orthorhombic Ta$_{2}$AsP in Imm2, no. 44, neutral Ta self-interstitial, 36 atoms per supercell | GGA-PBE | electronic DOS in a window of about ±0.4 eV centered on the Fermi energy: 0.305 states/eV per atom
hexagonal Al$_{3}$Mn$_{6}$MgAs$_{3}$ in P$\bar{6}$m2, no. 187 | LAK | electronic DOS in a window of about ±0.4 eV centered on the Fermi energy: 0.463 states/eV per atom | degree of spin polarisation around E$_{F}$: -19.46 % | maximum local spin moment: 2.675 Bohr magnetons
rhombohedral YLa in R3m, no. 160, neutral La vacancy defect (site 2 of 3), 24 atoms per supercell | LDA | electronic DOS in a window of about ±0.4 eV centered on the Fermi energy: 1.548 states/eV per atom
beta-Ti3Au in Pm-3n, Hf substituting for Ti, 4.17% Hf | rev-vdW-DF2 | electronic DOS in a window of about ±0.4 eV centered on the Fermi energy: 1.112 states/eV per atom
monoclinic CrWB$_{8}$ in C2/m, no. 12, C at the B position (site 2 of 4), 4.17% C substitution | LDA | electronic DOS in a window of about ±0.4 eV centered on the Fermi energy: 0.140 states/eV per atom
rhombohedral Ge$_{7}$Si in R3, no. 146, neutral Ge vacancy defect (site 2 of 3), 32 atoms per supercell | GGA-PBEsol | electronic DOS in a window of about ±0.4 eV centered on the Fermi energy: 0.223 states/eV per atom
orthorhombic Ti$_{3}$TaSi$_{4}$ in Pmmm, no. 47 | vdW-DF-C09 | electronic DOS in a window of about ±0.4 eV centered on the Fermi energy: 0.577 states/eV per atom
O'3-NaNiO2 in C2/m, N substituting for O, 25% N | RPBE | electronic DOS in a window of about ±0.4 eV centered on the Fermi energy: 0.268 states/eV per atom | degree of spin polarisation around E$_{F}$: 89.00 % | total spin magnetic moment of the cell: 0.997 Bohr magnetons | maximum local spin moment: 0.765 Bohr magnetons
cubic Pt$_{4}$LiNa in F$\bar{4}$3m, no. 216, neutral antisite Pt on the Li sublattice, 24 atoms per supercell | SCAN | electronic DOS in a window of about ±0.4 eV centered on the Fermi energy: 0.543 states/eV per atom
trigonal PtSeTe in P3m1, no. 156, As at the Se position, 1 out of 9 | PBE+D3(BJ) (remark: doubtful) | electronic DOS in a window of about ±0.4 eV centered on the Fermi energy: 0.309 states/eV per atom
Cu in Fm-3m | LDA | electronic DOS in a window of about ±0.4 eV centered on the Fermi energy: 0.327 states/eV per atom
rhombohedral Si$_{7}$C in R3, no. 146, As at the C position, 1 out of 4 | TPSS | electronic DOS in a window of about ±0.4 eV centered on the Fermi energy: 0.184 states/eV per atom